First-principles data

Compound; Symmetry; Case; Theory; Remark; ¹⁷⁷Hf Fermi contact hyperfine interaction [MHz]; Dipolar ¹⁷⁷Hf hyperfine coupling constant T (A∥ = a_iso + 2T) [MHz]
monoclinic HfO2; P21/c; Ba on Hf's site next to S on O's site, charge -1, spin 1/2, on the O site with 3 Hf at a mean 2.08 Å, about C1 symmetry, nucleus: Hf with 6 O at 2.00 to 2.22 Å and 1 S at 2.51 Å, 2.51 Å from the atom with the most spin; PBEsol on HSE06 geometries; "this charge is never the stable one; the isotropic part lacks core polarization"; -6.84; 0.81